| crystal | space group | functional | remark | result |
|---|---|---|---|---|
| ScZrGa4 | Immm | r²SCAN | metallic, and in good metals electrons carry most of the heat | Pugh's ductility index (B/G) 1.88; speed of longitudinal sound waves 5.16 km/s; shear wave velocity 2.88 km/s; mean sound speed 3.21 km/s; Debye temperature θ_D 368 K; κ_min 0.90 W m⁻¹ K⁻¹ |
| C13H15F5OZn | P-1 | r²SCAN+rVV10 | - | Zn 3d orbital occupancy per atom 9.9; band center ε_3d − E_VBM of occupied Zn states -5.13 eV; H 1s orbital occupancy per atom 0.8; band center ε_1s − E_VBM of occupied H states -4.74 eV; C 2p orbital occupancy per atom 2.8; band center ε_2p − E_VBM of occupied C states -4.41 eV |